1. Ga-doped Cu Σ5 (310)[001] symmetric tilt grain boundary (fcc), solute coverage of one atom per 0.81 nm²: RPBE (remark: the same calculation in r2SCAN missed its lab check) segregation energy from a substitutional site in bulk Cu (negative if bound) (most stable site) -0.17 eV